r2SCAN run on F solute atom at the [001] symmetric tilt Σ5 (310) grain boundary in face-centred cubic Au, one solute atom per 0.54 nm² (remark: not checked against measurements) finished: E_seg^FS (substitutional site in bulk Au → as-cleaved surface site, negative = bound) = -0.48 eV